First-principles data

adsorbate-free W (110) facet, O atom (bonded to Mo, and to 3 W of the surface) of intact adsorbed MoO2Cl2, surface coverage 0.88 nm⁻²; r²SCAN+rVV10 (remark: partly dissociated, with a bond stretched by over 18%; at best metastable, as a reacted form is lower); bond length O-Mo: 2.11 Å; shortest bond length O-W (to the surface): 2.08 Å; longest bond length O-W (to the surface): 2.20 Å; height above the adsorbate-free surface's top heavy atom: 1.4 Å
Rh [Fm-3m, cubic], sheared along [11-2] on the (111) plane with hydrostatic pressure held at 4 GPa, remaining stresses relaxed, stress and strain referenced to the hydrostatically compressed crystal; DFT-r2SCAN; volume change (at 1.4% shear strain): 0.0 %; volume change (at 3.5% shear strain): 0.1 %; volume change (at 7% shear strain): 0.2 %; volume change (at 10.5% shear strain): 0.5 %; volume change (at 12.2% shear strain): 0.7 %; volume change (at 14% shear strain): 0.9 %
adsorbed CH<sub>3</sub>NCH<sub>2</sub> on the silicon-terminated (210) surface of TiSi (indexed with b < c < a); detailed balance with unit sticking on rev-vdW-DF2 (remark: this method missed its lab check on binding energies); log10 of the desorption rate constant in s⁻¹ (200 °C): 0.3; log10 of the desorption rate constant in s⁻¹ (300 °C): 3.3; log10 of the desorption rate constant in s⁻¹ (400 °C): 5.5
amorphous InGaZnO<sub>4</sub> with a low mass density of 5.24 g cm⁻³, O atom (bonded to 2 In, 1 Ga and 1 Zn; to 2 In and 1 Ga without the defect; 3.43 Å from the defect) at an O vacancy holding two H (charge +2; as one H on metal and a hydroxyl; the missing O was bonded to 2 Ga and 1 Zn; nearest metals Ga at 1.7 Å, Ga at 1.9 Å, In at 4.0 Å, Ga at 4.0 Å and Zn at 4.2 Å); DFT-r2SCAN (remark: not checked against measurements; a learned potential made the glass; without the cell's charged background, about 0.2 eV higher per unit of positive charge; with the core hole its sign may differ); initial-state O 1s binding-energy shift (relative to its element's mean in the defect-free film): 0.34 eV; initial-state O 1s binding-energy shift (relative to the same atom without the defect): 0.65 eV